{"formula": "gaseous Zr(OMe)4(NCMe)", "case": "name: (acetonitrile)tetramethoxozirconium", "xc": "r2SCAN-D4//ωB97X-D3(BJ)", "remark": "not checked against measurements", "vertical ionization potential [eV]": 7.94, "adiabatic ionization energy [eV]": 7.57, "VDE of the anion after isomerisation [eV]": 2.46}
{"formula": "gaseous BBr3(NHMe2)", "case": "name: tribromo(dimethylamine)boron", "xc": "CCSD(T)//ωB97X-D3(BJ)", "remark": "not checked against measurements", "vertical ionization potential [eV]": 9.48, "adiabatic ionization energy [eV]": 9.04, "adiabatic electron affinity for forming the anion as weakly bound fragments [eV]": 0.50, "vertical detachment energy of the anion (weakly bound fragments) [eV]": 3.07}
{"formula": "gaseous BCl2(NHtBu)", "case": "name: (tert-butylamino)dichloroborane", "xc": "CCSD(T)//ωB97X-D3(BJ)", "vertical ionization potential [eV]": 9.93}
{"formula": "gaseous RhCl(CO)3", "case": "name: tricarbonylchlororhodium", "xc": "CCSD(T)//ωB97X-D3(BJ)", "remark": "not checked against measurements", "vertical ionization potential [eV]": 9.33, "adiabatic ionization energy [eV]": 9.16, "vertical electron affinity [eV]": 0.98, "AEA [eV]": 1.51, "anion vertical electron detachment energy (VEDE) [eV]": 2.43}
{"formula": "gaseous WCl5(NEt2)", "case": "name: pentachloro(diethylamido)tungsten", "xc": "r2SCAN-D4//ωB97X-D3(BJ)", "remark": "not checked against measurements", "vertical ionization potential [eV]": 9.08, "vertical electron affinity [eV]": 3.11, "AEA [eV]": 3.35, "anion vertical electron detachment energy (VEDE) [eV]": 3.42}
{"formula": "gaseous Mg(OH)(acac)", "case": "name: (acetylacetonato)(hydroxo)magnesium", "xc": "CCSD(T)//ωB97X-D3(BJ)", "remark": "not checked against measurements", "vertical ionization potential [eV]": 9.03, "adiabatic ionization energy [eV]": 8.58, "AEA [eV]": 0.33, "anion vertical electron detachment energy (VEDE) [eV]": 0.59}
{"formula": "gaseous V(NtBu)F3", "case": "name: (tert-butylimido)trifluorovanadium", "xc": "r2SCAN-D4//ωB97X-D3(BJ)", "remark": "not checked against measurements; the double hybrid and the other functionals disagree", "vertical ionization potential [eV]": 10.12}
{"formula": "gaseous [MgBr2]2", "case": "name: magnesium dibromide dimer", "xc": "CCSD(T)//ωB97X-D3(BJ)", "vertical ionization potential [eV]": 10.48}
{"formula": "gaseous TiF4(CO)", "case": "name: carbonyltetrafluorotitanium", "xc": "CCSD(T)//ωB97X-D3(BJ)", "remark": "not checked against measurements", "vertical ionization potential [eV]": 14.27, "vertical electron affinity [eV]": 0.59, "adiabatic electron affinity for forming the anion as weakly bound fragments [eV]": 1.62}
{"formula": "gaseous CrCp(CO)2(NO)", "case": "name: dicarbonyl(cyclopentadienyl)(nitrosyl)chromium", "xc": "ωB97M-V//ωB97X-D3(BJ)", "remark": "not checked against measurements; the double hybrid and the other functionals disagree; spin-contaminated", "vertical ionization potential [eV]": 7.48, "adiabatic ionization energy [eV]": 7.04, "AEA [eV]": 0.78}
{"formula": "gaseous ScCl2(OtBu)", "case": "name: (tert-butoxo)dichloroscandium", "xc": "ωB97M-V//ωB97X-D3(BJ)", "remark": "not checked against measurements", "vertical ionization potential [eV]": 10.41, "adiabatic ionization energy [eV]": 9.57, "vertical electron affinity [eV]": 0.94, "AEA [eV]": 1.25, "anion vertical electron detachment energy (VEDE) [eV]": 1.49}
{"formula": "gaseous VHEt3", "case": "name: triethylhydridovanadium", "xc": "CCSD(T)//ωB97X-D3(BJ)", "remark": "not checked against measurements", "vertical ionization potential [eV]": 7.11, "adiabatic ionisation energy to the rearranged cation [eV]": 5.68, "vertical electron affinity [eV]": 0.98, "AEA [eV]": 1.56, "anion vertical electron detachment energy (VEDE) [eV]": 1.91}
{"formula": "gaseous TiPh(OMe)3", "case": "name: trimethoxo(phenyl)titanium", "xc": "PBE0-D3(BJ)//ωB97X-D3(BJ)", "remark": "not checked against measurements", "vertical ionization potential [eV]": 8.40, "adiabatic ionization energy [eV]": 7.77, "AEA [eV]": 0.65, "anion vertical electron detachment energy (VEDE) [eV]": 1.32}
{"formula": "gaseous Mo(NtBu)Br", "case": "name: bromo(tert-butylimido)molybdenum", "xc": "CCSD(T)//ωB97X-D3(BJ)", "remark": "not checked against measurements; spin-contaminated", "vertical ionization potential [eV]": 7.87}
{"formula": "gaseous Co(OAc)3", "case": "name: tris(acetato)cobalt", "xc": "ωB97M-V//ωB97X-D3(BJ)", "remark": "not checked against measurements; far from the other functionals", "vertical ionization potential [eV]": 9.55, "adiabatic ionization energy [eV]": 9.32}
{"formula": "gaseous TiCpF2", "case": "name: (cyclopentadienyl)difluorotitanium", "xc": "CCSD(T)//ωB97X-D3(BJ)", "remark": "not checked against measurements", "vertical ionization potential [eV]": 7.81, "adiabatic ionization energy [eV]": 7.70, "vertical electron affinity [eV]": 0.31}
{"formula": "gaseous LaEt2(NH2)", "case": "name: amidodiethyllanthanum", "xc": "PBE0-D3(BJ)//ωB97X-D3(BJ)", "remark": "not checked against measurements", "vertical ionization potential [eV]": 7.24, "adiabatic ionization energy [eV]": 6.43, "AEA [eV]": 0.31, "anion vertical electron detachment energy (VEDE) [eV]": 0.60}
{"formula": "gaseous GaCl3(SMe2)", "case": "name: trichloro(dimethyl sulfide)gallium", "xc": "CCSD(T)//ωB97X-D3(BJ)", "remark": "not checked against measurements", "vertical ionization potential [eV]": 10.65, "IP_ad (cation is a complex of weakly interacting fragments) [eV]": 9.43, "adiabatic electron affinity for forming the anion as weakly bound fragments [eV]": 1.05, "vertical detachment energy of the anion (weakly bound fragments) [eV]": 3.47}
{"formula": "gaseous AlCl(NMe2)2", "case": "name: chlorobis(dimethylamido)aluminium", "xc": "CCSD(T)//ωB97X-D3(BJ)", "vertical ionization potential [eV]": 8.31}
{"formula": "gaseous WOCl4(py)", "case": "name: tetrachlorooxo(pyridine)tungsten", "xc": "B2GP-PLYP-D3(BJ)//ωB97X-D3(BJ)", "remark": "not checked against measurements", "vertical ionization potential [eV]": 10.30, "adiabatic ionization energy [eV]": 9.32, "vertical electron affinity [eV]": 2.77, "AEA [eV]": 3.05, "anion vertical electron detachment energy (VEDE) [eV]": 3.21}
{"formula": "gaseous SnF4(OH2)", "case": "name: aquatetrafluorotin", "xc": "CCSD(T)//ωB97X-D3(BJ)", "remark": "not checked against measurements", "vertical ionization potential [eV]": 14.47, "vertical electron affinity [eV]": 0.73, "adiabatic electron affinity for forming the anion as weakly bound fragments [eV]": 2.12, "vertical detachment energy of the anion (weakly bound fragments) [eV]": 4.48}
{"formula": "gaseous Co(vtms)(CO)(NO)", "case": "name: carbonyl(nitrosyl)(vinyltrimethylsilane)cobalt", "xc": "B2GP-PLYP-D3(BJ)//ωB97X-D3(BJ)", "remark": "not checked against measurements", "vertical ionization potential [eV]": 7.78, "adiabatic ionisation energy to the rearranged cation [eV]": 7.40, "anion vertical electron detachment energy (VEDE) [eV]": 1.18}
{"formula": "gaseous GeH2(NMe2)2", "case": "name: bis(dimethylamino)germane", "xc": "CCSD(T)//ωB97X-D3(BJ)", "remark": "not checked against measurements", "vertical ionization potential [eV]": 8.16, "adiabatic ionization energy [eV]": 7.51}
{"formula": "gaseous Ru(NH2)(hfac)(CO)2", "case": "name: amidodicarbonyl(hexafluoroacetylacetonato)ruthenium", "xc": "ωB97M-V//ωB97X-D3(BJ)", "remark": "not checked against measurements", "vertical ionization potential [eV]": 8.62, "adiabatic ionization energy [eV]": 7.93, "vertical electron affinity [eV]": 1.26, "AEA [eV]": 2.02}
{"formula": "gaseous TeH(NEt2)", "case": "name: (diethylamido)hydridotellurium", "xc": "ωB97M-V//ωB97X-D3(BJ)", "remark": "not checked against measurements", "vertical ionization potential [eV]": 8.22, "adiabatic electron affinity for forming the anion as weakly bound fragments [eV]": 0.74, "vertical detachment energy of the anion (weakly bound fragments) [eV]": 2.31}
{"formula": "gaseous Te(tBu)Cl", "case": "name: (tert-butyl)chlorotellurium", "xc": "B2GP-PLYP-D3(BJ)//ωB97X-D3(BJ)", "remark": "not checked against measurements", "vertical ionization potential [eV]": 8.01, "adiabatic ionization energy [eV]": 7.94, "vertical electron affinity [eV]": 0.31, "AEA [eV]": 1.47, "anion vertical electron detachment energy (VEDE) [eV]": 2.47}
{"formula": "gaseous CoCp(PH3)", "case": "name: (cyclopentadienyl)(phosphine)cobalt", "xc": "CCSD(T)//ωB97X-D3(BJ)", "remark": "not checked against measurements", "vertical ionization potential [eV]": 6.63, "adiabatic ionization energy [eV]": 6.46}
{"formula": "gaseous NiMe2(cod)", "case": "name: (1,5-cyclooctadiene)dimethylnickel", "xc": "B2GP-PLYP-D3(BJ)//ωB97X-D3(BJ)", "remark": "not checked against measurements; the double hybrid and the other functionals disagree; spin-contaminated", "vertical ionization potential [eV]": 7.72, "AEA [eV]": -0.51}
{"formula": "gaseous La(NCO)3", "case": "name: tris(isocyanato)lanthanum", "xc": "r2SCAN-D4//ωB97X-D3(BJ)", "remark": "not checked against measurements", "vertical ionization potential [eV]": 9.45, "adiabatic ionization energy [eV]": 9.27, "vertical electron affinity [eV]": 1.52, "AEA [eV]": 1.61, "anion vertical electron detachment energy (VEDE) [eV]": 1.84}
{"formula": "gaseous BCl2(iPr-amd)", "case": "name: dichloro(N,N'-diisopropylacetamidinato)borane", "xc": "PBE0-D3(BJ)//ωB97X-D3(BJ)", "remark": "not checked against measurements", "vertical ionization potential [eV]": 8.13, "adiabatic ionization energy [eV]": 7.86, "AEA [eV]": 0.13, "anion vertical electron detachment energy (VEDE) [eV]": 1.58}
{"formula": "gaseous Co(NH2)(iPr-amd)", "case": "name: amido(N,N'-diisopropylacetamidinato)cobalt", "xc": "ωB97M-V//ωB97X-D3(BJ)", "remark": "not checked against measurements; not a one-electron transition, so may not be a spectrum's first strong band", "vertical ionization potential [eV]": 7.33}
{"formula": "gaseous PtF5", "case": "name: platinum pentafluoride", "xc": "CCSD(T)//ωB97X-D3(BJ)", "remark": "not checked against measurements; a large triples correction", "vertical ionization potential [eV]": 13.25}